Computed values

We ran SCAN on KTaO3 (Pm-3m) (-3.6% biaxial strain in the (001) plane, other dimensions held) (remark: doubtful) and found that its hole effective mass (harmonic mean over directions) is 1.392 mₑ.
When PbZnTe2 (R3m) is calculated with GGA-PBE, the formation energy from the elements is -0.26 eV atom⁻¹.